Simulation summary

CoNi2In [I-4m2, #119] | SevenNet-l3i5 (machine-learned potential) (remark: doubtful: it relaxed to a cell whose proportions differ from the given one's by over 8%) | Voigt–Reuss–Hill shear modulus 46.57 GPa | polycrystalline Young's modulus (Hill) 126.6 GPa | second-order elastic constant C11 190.8 GPa | second-order elastic constant C12 120.7 GPa | second-order elastic constant C13 138.7 GPa | second-order elastic constant C33 174.0 GPa
C5H10F6N2O4Se2 [P21/c, #14] | rVV10 | Voigt–Reuss–Hill shear modulus 4.09 GPa | polycrystalline Young's modulus (Hill) 10.79 GPa | Poisson's ratio (Voigt–Reuss–Hill average) 0.320
Rb2BaCd2Se4 [C2/m, #12] | PET-OMat-S (machine-learned potential) | Voigt–Reuss–Hill shear modulus 7.96 GPa | polycrystalline Young's modulus (Hill) 20.34 GPa | Poisson's ratio (Voigt–Reuss–Hill average) 0.278 | longitudinal acoustic velocity (polycrystalline average) 2.417 km s⁻¹ | polycrystalline shear wave velocity 1.340 km s⁻¹ | Debye temperature from elastic constants 135.4 K
CaIrAlO6 [P-31c] | SevenNet-0 (machine-learned potential) | Voigt–Reuss–Hill shear modulus 34.59 GPa | polycrystalline Young's modulus (Hill) 91.84 GPa | second-order elastic constant C11 172.0 GPa | second-order elastic constant C12 92.68 GPa | second-order elastic constant C13 59.65 GPa | second-order elastic constant C33 91.62 GPa
AlYZn2 [Fm-3m, #225] | PBEsol (remark: doubtful: differences from other cells or methods may come from unequal k-meshes, smearings or other settings) | Voigt–Reuss–Hill shear modulus 24.82 GPa | polycrystalline Young's modulus (Hill) 67.48 GPa | second-order elastic constant C11 112.0 GPa | second-order elastic constant C12 64.05 GPa | second-order elastic constant C44 25.38 GPa
CdTe [P6422, #181] | Stillinger-Weber (force field) | Voigt–Reuss–Hill shear modulus 8.57 GPa | polycrystalline Young's modulus (Hill) 24.19 GPa | second-order elastic constant C11 55.51 GPa | second-order elastic constant C12 34.68 GPa | second-order elastic constant C13 39.59 GPa | second-order elastic constant C33 72.62 GPa [lab value: CdTe (F-43m): shear modulus = 14.2 GPa; CdTe (zincblende, F-43m): Young's modulus = 37 GPa]
RhSeBr [P3m1, #156] | LDA | Voigt–Reuss–Hill shear modulus 19.56 GPa | polycrystalline Young's modulus (Hill) 50.28 GPa | second-order elastic constant C11 115.0 GPa | second-order elastic constant C12 37.28 GPa | second-order elastic constant C13 25.31 GPa
Au3Cu [P63/mmc, #194] | MACE-MPA-0 (machine-learned potential) | Voigt–Reuss–Hill shear modulus 22.73 GPa | polycrystalline Young's modulus (Hill) 64.63 GPa | E − E(Pm-3m) 3.84 meV/atom | Poisson's ratio (Voigt–Reuss–Hill average) 0.421 | longitudinal acoustic velocity (polycrystalline average) 3.214 km s⁻¹ | polycrystalline shear wave velocity 1.184 km s⁻¹
Ca2Pd2Zn [Immm] | MACE-MPA-0 (machine-learned potential) | Voigt–Reuss–Hill shear modulus 26.32 GPa | polycrystalline Young's modulus (Hill) 68.39 GPa | Poisson's ratio (Voigt–Reuss–Hill average) 0.299 | longitudinal acoustic velocity (polycrystalline average) 4.108 km s⁻¹ | polycrystalline shear wave velocity 2.198 km s⁻¹ | Debye temperature from elastic constants 261.4 K
Y3PdCd2 [P-3m1, #164] | MACE-MPA-0 (machine-learned potential) | Voigt–Reuss–Hill shear modulus 28.01 GPa | polycrystalline Young's modulus (Hill) 73.29 GPa | second-order elastic constant C11 104.0 GPa | second-order elastic constant C12 50.87 GPa | second-order elastic constant C13 37.34 GPa | second-order elastic constant C33 114.3 GPa
Cs2UO2Br4 [C2/m, #12] | r2SCAN | Voigt–Reuss–Hill shear modulus 4.93 GPa | polycrystalline Young's modulus (Hill) 13.10 GPa | Poisson's ratio (Voigt–Reuss–Hill average) 0.328 | longitudinal acoustic velocity (polycrystalline average) 2.028 km s⁻¹ | polycrystalline shear wave velocity 1.025 km s⁻¹
NaLuAg2Cl6 [R3], at 6 GPa | PBEsol | Voigt–Reuss–Hill shear modulus 2.75 GPa | polycrystalline Young's modulus (Hill) 8.14 GPa | second-order elastic constant C11 64.29 GPa | second-order elastic constant C12 52.68 GPa | second-order elastic constant C13 61.69 GPa
ordered Sr2Zn0.5Cd0.5Sn2OS6 [P-4, #81] | PBEsol | Voigt–Reuss–Hill shear modulus 19.24 GPa | polycrystalline Young's modulus (Hill) 50.22 GPa | second-order elastic constant C11 69.79 GPa | second-order elastic constant C12 34.93 GPa | second-order elastic constant C13 24.68 GPa
Ba2AgSbO6 [I4/m, #87] | SevenNet-0+D3(BJ) (machine-learned potential) | Voigt–Reuss–Hill shear modulus 34.72 GPa | polycrystalline Young's modulus (Hill) 93.11 GPa | second-order elastic constant C11 168.7 GPa | second-order elastic constant C12 72.47 GPa | second-order elastic constant C13 71.60 GPa | second-order elastic constant C33 120.7 GPa
ordered Ta0.6Nb0.4C [Immm, #71] | PET-OMat-S (machine-learned potential) | Voigt–Reuss–Hill shear modulus 171.8 GPa | polycrystalline Young's modulus (Hill) 433.8 GPa | Poisson's ratio (Voigt–Reuss–Hill average) 0.262 | longitudinal acoustic velocity (polycrystalline average) 6.787 km s⁻¹ | polycrystalline shear wave velocity 3.852 km s⁻¹ | Debye temperature from elastic constants 568.0 K
Ge6Si3C [R3m, #160] | PET-MAD-S 1.6 (machine-learned potential) | Voigt–Reuss–Hill shear modulus 50.78 GPa | polycrystalline Young's modulus (Hill) 126.8 GPa | second-order elastic constant C11 152.6 GPa | second-order elastic constant C12 51.35 GPa | second-order elastic constant C13 41.70 GPa | second-order elastic constant C33 183.0 GPa
Na2LaInSe4 [P2/m, #10], lattice fixed to that of Na2LaBiSe4 | PET-MAD-S 1.6 (machine-learned potential) | Voigt–Reuss–Hill shear modulus 20.13 GPa | polycrystalline Young's modulus (Hill) 49.58 GPa | Poisson's ratio (Voigt–Reuss–Hill average) 0.231 | longitudinal acoustic velocity (polycrystalline average) 3.535 km s⁻¹ | polycrystalline shear wave velocity 2.090 km s⁻¹ | Debye temperature from elastic constants 227.8 K
MnAu5 [Cmmm, #65] | MACE-MPA-0 (machine-learned potential) | Voigt–Reuss–Hill shear modulus 23.98 GPa | polycrystalline Young's modulus (Hill) 67.64 GPa | Poisson's ratio (Voigt–Reuss–Hill average) 0.410 | longitudinal acoustic velocity (polycrystalline average) 3.111 km s⁻¹ | polycrystalline shear wave velocity 1.215 km s⁻¹ | Debye temperature from elastic constants 157.3 K
VTaMoMn [P42/mmc] | SevenNet-l3i5 (machine-learned potential) | Voigt–Reuss–Hill shear modulus 45.91 GPa | polycrystalline Young's modulus (Hill) 128.7 GPa | second-order elastic constant C11 273.2 GPa | second-order elastic constant C12 185.8 GPa | second-order elastic constant C13 189.4 GPa | second-order elastic constant C33 286.9 GPa
Mg2ZrSnO6 [R3, #146] | r2SCAN | Voigt–Reuss–Hill shear modulus 95.59 GPa | polycrystalline Young's modulus (Hill) 241.9 GPa | second-order elastic constant C11 310.5 GPa | second-order elastic constant C12 125.8 GPa | second-order elastic constant C13 102.9 GPa
Li4Cu3 [I4/mmm, #139] | PET-OMat-S (machine-learned potential) | Voigt–Reuss–Hill shear modulus 15.76 GPa | polycrystalline Young's modulus (Hill) 41.17 GPa | second-order elastic constant C11 57.72 GPa | second-order elastic constant C12 17.07 GPa | second-order elastic constant C13 29.73 GPa | second-order elastic constant C33 51.40 GPa
ZrFePd2 [I4/mmm, #139] | SevenNet-l3i5 (machine-learned potential) | Voigt–Reuss–Hill shear modulus 50.00 GPa | polycrystalline Young's modulus (Hill) 137.1 GPa | second-order elastic constant C11 208.4 GPa | second-order elastic constant C12 158.9 GPa | second-order elastic constant C13 147.0 GPa | second-order elastic constant C33 281.2 GPa
Y2Ag2Ga3 [C2/m, #12] | PET-OMat-S (machine-learned potential) | Voigt–Reuss–Hill shear modulus 32.30 GPa | polycrystalline Young's modulus (Hill) 84.54 GPa | Poisson's ratio (Voigt–Reuss–Hill average) 0.309 | longitudinal acoustic velocity (polycrystalline average) 4.101 km s⁻¹ | polycrystalline shear wave velocity 2.157 km s⁻¹ | Debye temperature from elastic constants 262.0 K
RuCoIr6 [P4/mmm, #123] | PET-OMat-S (machine-learned potential) | Voigt–Reuss–Hill shear modulus 198.7 GPa | polycrystalline Young's modulus (Hill) 487.2 GPa | second-order elastic constant C11 497.7 GPa | second-order elastic constant C12 194.9 GPa | second-order elastic constant C13 196.9 GPa | second-order elastic constant C33 497.1 GPa